{"compound": "rhombohedral Sc4NiCu2Al", "space_group": "R-3m, #166", "method": "DFT (r2SCAN)", "modulus of rigidity [GPa]": 41.2, "tensile modulus [GPa]": 108, "Poisson's ratio ν": 0.31, "calculated density [g/cm³]": 4.73, "B [GPa]": 95.6, "A_U": 0.60}
{"compound": "trigonal Mn3ZnCN", "space_group": "P-3m1, #164", "method": "DFT (r2SCAN)", "NN Mn–C separation [Å]": 1.96, "NN Mn–N separation [Å]": 2.03, "NN Mn–Zn separation [Å]": 2.68}
{"compound": "triclinic BaSrCmNbO6", "space_group": "P-1, #2", "method": "DFT (r2SCAN)", "formation energy [eV/atom]": -3.3}
{"compound": "tetragonal La2MgPd3Sb4", "space_group": "P-4m2, #115", "method": "DFT (r2SCAN)", "worst-axis resistivity scaling figure of merit ρ_0 × λ [×10⁻¹⁶ Ω m²]": 227}